Computed values

the gas-phase dissociative electron attachment e⁻ + MnCp(CO)(CNMe) → Mn(CO)(CNMe)⁻ + Cp (CNMe: methyl isocyanide) was studied in r²SCAN-D4//ωB97X-D3(BJ) (remark: not checked against measurements; a ground state's spin is unsure), where its thermochemical threshold energy at 0 K equals 2.86 eV.

Within CCSD(T)//ωB97X-D3(BJ), the gas-phase dissociative electron attachment e⁻ + Rh(NH2)(chd) → Rh(chd) + NH2⁻ (chd: 1,3-cyclohexadiene) (remark: not checked against measurements; some of this molecule's thresholds have a large triples correction) is found to have a thermochemical threshold energy at 0 K of 3.03 eV.

the gas-phase dissociative electron attachment e⁻ + SiCl3(hmds) → SiCl2(hmds)⁻ + Cl (hmds: bis(trimethylsilyl)amido) was studied in PBE0-D3(BJ)//ωB97X-D3(BJ) (remark: not checked against measurements), where its thermochemical threshold energy at 0 K equals 2.36 eV.

the gas-phase ion-pair formation e⁻ + Te(NMe2)2 → Te(NMe2)⁻ + NMe2⁺ (rearranged) + e⁻ was studied in r²SCAN-D4//ωB97X-D3(BJ) (remark: not checked against measurements), where its thermochemical threshold energy at 0 K equals 5.94 eV.

Within CCSD(T)//ωB97X-D3(BJ), the gas-phase ion-pair formation e⁻ + SiI(NMe2) → SiI⁻ + NMe2⁺ (rearranged) + e⁻ (remark: not checked against measurements) is found to have a thermochemical threshold energy at 0 K of 8.16 eV.

the gas-phase dissociative electron attachment e⁻ + PMe2(NiPr2) → PMe2 + NiPr2⁻ was studied in B2GP-PLYP-D3(BJ)//ωB97X-D3(BJ) (remark: not checked against measurements), where its thermochemical threshold energy at 0 K equals 2.15 eV.

Within CCSD(T)//ωB97X-D3(BJ), the gas-phase ion-pair formation e⁻ + AlMe2(OPh) → AlMe2⁺ + OPh⁻ + e⁻ (remark: not checked against measurements) is found to have a thermochemical threshold energy at 0 K of 8.37 eV.

Within r²SCAN-D4//ωB97X-D3(BJ), the gas-phase dissociative ionization e⁻ + Zr(NMe2)2(OH)2 → Zr(NMe2)(OH)2 + NMe2⁺ (rearranged) + 2 e⁻ (remark: not checked against measurements) is found to have a thermochemical threshold energy at 0 K of 9.41 eV.

Within ωB97M-V//ωB97X-D3(BJ), e + Co(CF3)(CO)4 → CF3 + Co(CO)4+ + 2e (dissociative ionization, gas phase) (remark: not checked against measurements; a ground state's spin is unsure) is found to have a thermochemical threshold energy at 0 K of 9.21 eV.

Within r²SCAN-D4//ωB97X-D3(BJ), the gas-phase dissociative ionization e⁻ + SiMe(NMe2)2 → SiMe(NMe2) + NMe2⁺ (rearranged) + 2 e⁻ (remark: not checked against measurements) is found to have a thermochemical threshold energy at 0 K of 8.25 eV.

Within CCSD(T)//ωB97X-D3(BJ), the gas-phase dissociative ionization e⁻ + SnH3(NMe2) → SnH3 + NMe2⁺ (rearranged) + 2 e⁻ (remark: not checked against measurements) is found to have a thermochemical threshold energy at 0 K of 8.36 eV.

Within ωB97M-V//ωB97X-D3(BJ), the gas-phase dissociative ionization e⁻ + CoCp(C2Me2) → Co(C2Me2)⁺ + Cp + 2 e⁻ (C2Me2: 2-butyne) (remark: not checked against measurements; a ground state's spin is unsure) is found to have a thermochemical threshold energy at 0 K of 9.71 eV.

the gas-phase dissociative electron attachment e⁻ + CrCp(OH) → Cr(OH)⁻ + Cp was studied in PBE0-D3(BJ)//ωB97X-D3(BJ) (remark: not checked against measurements), where its thermochemical threshold energy at 0 K equals 2.61 eV.

Within PBE0-D3(BJ)//ωB97X-D3(BJ), the gas-phase dissociative electron attachment e⁻ + CrCp(CO)2(NO) → Cr(CO)2(NO)⁻ + Cp (remark: not checked against measurements; the double hybrid and the other functionals disagree) is found to have a thermochemical threshold energy at 0 K of 2.74 eV.

the gas-phase dissociative ionization e⁻ + YCp2H → YCp2⁺ + H + 2 e⁻ was studied in ωB97M-V//ωB97X-D3(BJ) (remark: not checked against measurements), where its thermochemical threshold energy at 0 K equals 7.95 eV.

the gas-phase dissociative ionization e⁻ + SbH(NEtMe)2 → Sb(NEtMe)2 + H⁺ + 2 e⁻ was studied in PBE0-D3(BJ)//ωB97X-D3(BJ) (remark: not checked against measurements), where its thermochemical threshold energy at 0 K equals 16.23 eV.